## diamond cubic silicon, complex formed by substitutional Ge and C in an interstitial position, charge +1, spin 1/2, about Cs symmetry, nucleus: Si with 4 Si at 2.34 to 2.36 Å, 3.31 Å from the atom with the most spin, mean of 2 alike
PBEsol on HSE06 geometries results
remark: sensitive to the k-mesh; rough, as it's sensitive to the k-mesh; the isotropic part lacks core polarization
A_iso(²⁹Si): -11.4 MHz
anisotropic part b of the silicon-29 hyperfine interaction (where A∥ = a + 2b): -3.41 MHz